| Formula | Space group | System | Method | Remark | Result |
|---|---|---|---|---|---|
| PbCu$_{3}$ | Pmmn | - | PET-OMat-S (machine-learned potential) | doubtful: it relaxed to a cell whose proportions differ from the given one's by over 8% | volume 16.1 Å³/atom |
| V4InC2As | P-6m2 | - | DFT-r2SCAN | - | bulk modulus 180 GPa |
| HfNb$_{2}$Pb$_{3}$O$_{9}$ | P$\bar{3}$m1 | - | MACE-MPA-0 (machine-learned potential) | - | bulk modulus 157 GPa |
| InCu$_{2}$AgNi$_{2}$ | P3m1 | - | DFT-PBEsol | - | lattice constant a 4.188 Å; lattice constant c 5.244 Å; density 9.741 g/cm³; mean distance to the nearest neighbour 2.547 Å |
| AgCuBa$_{2}$Sb$_{2}$ | P$\bar{6}$m2 | uniaxial strain ∥ [11$\bar{2}$0]: -2% | B3PW91 | - | calculated band gap 0.67 eV |
| CoAgCl$_{3}$ | Cmc2$_{1}$ | - | rev-vdW-DF2 | - | net magnetic moment 0.60 μB/atom |
| ordered TaW$_{4.5}$Mo$_{0.5}$ | P$\bar{3}$m1 | -1.6% isotropic strain within the (11$\bar{2}$0) plane | DFT-r2SCAN | - | density of states within about 0.4 eV of the Fermi level 0.368 states/eV per atom; energy relative to the unstrained cell 13.92 meV/atom; mean in-plane stress, positive in tension -8.794 GPa |
| Ba2SrCu3In9 | Fmm2 | - | PET-MAD-S 1.6 (machine-learned potential) | - | shear modulus (Hill average) 28.77 GPa; Young's modulus (Hill average) 72.58 GPa; Poisson's ratio (Hill average) 0.261; longitudinal speed of sound in a polycrystal 3.614 km/s; transverse speed of sound in a polycrystal 2.055 km/s; elastic Debye temperature 230.2 K |